CoPt2Cu (space group P4/mmm) | EAM (force field) | elastic constant C44: 89.62 GPa | Poisson's ratio (Hill average): 0.372 | longitudinal speed of sound in a polycrystal: 4.210 km/s | transverse speed of sound in a polycrystal: 1.898 km/s | elastic Debye temperature: 272.1 K
cubic AgMnF₃ (space group Pm3̄m), on the lattice of AgZnF3 | PBEsol+DMFT | largest lasting moment of a d shell in the paramagnet: 4.874 μB | largest instantaneous moment of a d shell: 4.886 μB